Calculated properties

When an N vacancy near the interface of SiO2 on the polar faces of GaN (1.3 Å into the GaN from interface 1, the Ga face, (0001), of GaN against SiO2) is calculated with r²SCAN (remark: one site in one model; shallow levels aren't counted; the defect moves or rebonds away from this site; includes a wider rearrangement of the stack; its rebonding leaves an atom further out short of a bond), the lowest-energy charge state with the Fermi level at the GaN valence band edge is 3 e and the charge state with the lowest formation energy for E_F at the CBM of GaN is 0.00 e.